DFT results

crystal	space group	method	first-step mass loss due to S release [%]
BaSnS2	Cc	r2SCAN+rVV10	10.0